Compound	Space group	Functional	Volume scaling exponent of the magnetic moment	Bulk modulus (K) [GPa]
VFeAu	I4mm	r2SCAN	1.19	146
V2MoPt	P4/mmm	r2SCAN	3.32	213
Ta3Se4	C2/m	r2SCAN	6.17	97.5
Mn3Ni	I4/mmm	r2SCAN	0.57	110
Zr3Cr2Ga6	Pmmn	r2SCAN	1.02	107
Ba7Al10	R-3m	r2SCAN	-0.26	32.1
Co6Zn2CN	P4/mmm	r2SCAN	1.41	216
Sc2ZrFe9	R-3m	r2SCAN	0.85	133
ZrV4W	F-43m	r2SCAN	10.1	193
NbCo2Ni	P4/mmm	r2SCAN	2.36	234
SrY8	Fmmm	r2SCAN	0.52	34.4
Mn2Ni	I41/amd	r2SCAN	0.72	121